Calculated properties

* Rh (space group Fm-3m), free-standing 1.21 nm thick (110) film, 9 atomic layers, with 9.8 O atoms/nm² adsorbed in an ordered layer on the top face, 300 K, current along [1-10]: r2SCAN meta-GGA (remark: not checked against measurements; magnetic here, unlike the bulk, perhaps spuriously; functionals differ widely on its moments; another spin state competes) ballistic conductance normalised to width 23.2 G₀/nm, ballistic electrical conductance divided by cross-section area 1.49 ×10¹⁵ S/m², area-normalized ballistic conductance relative to bulk 0.643, conductivity relative to bulk at the same constant relaxation time 0.447, ratio of majority-spin to total ballistic conductance 53 %, ballistic conductance relative to the clean film along the same crystal direction 0.892